Simulation summary

At the r²SCAN+rVV10 level, a random alloy of Ge0.625Ag0.375S [Pnma] shows a formation energy from the elements of -0.20 eV atom⁻¹.